{"compound": "hexagonal MnPtGe", "space_group": "No. 189", "method": "r2SCAN", "volume [Å³/atom]": 15.6}
{"compound": "orthorhombic TiTa3Pt8", "space_group": "No. 38", "method": "r2SCAN", "volume [Å³/atom]": 15.9}